{"compound": "Ni1 Re1", "space_group": "Pm-3m", "method": "r²SCAN", "net magnetic moment μ [μB/atom]": 0.0}
{"compound": "B20 RuSi", "method": "r²SCANh", "E_form [eV atom⁻¹]": -0.8, "experiment": "RuSi (phase not stated): formation enthalpy = -67 kJ/mol (298 K)"}
{"compound": "Ca2 Cu1 Pd3", "space_group": "R-3m", "system": "(01-12) facet", "method": "r²SCAN+rVV10", "E_surf [J m-2]": 1.4}
{"compound": "spinel ZnGa2O4", "space_group": "Fd-3m", "method": "r²SCAN+rVV10", "net magnetic moment μ [μB/atom]": 0.0}